Simulation summary

Crystal  Case  Functional  Remark  Mean O-Ti ICOHP (added O bonded to 1 Si and 2 Ti) [eV]  Mean O-Ti bond order ICOBI (added O bonded to 1 Si and 2 Ti)  Mean O-Si ICOHP (added O bonded to 1 Si and 2 Ti) [eV]  Mean O-Si bond order ICOBI (added O bonded to 1 Si and 2 Ti)
a rearranged form of bare C54-TiSi2(001), after adsorbing 3.8 O per nm²  1.57 nm² cell  r²SCAN+rVV10  a rebuilt layer, which a real surface needn't reach; from a provisional projection  -3.09  0.45  -7.79  0.70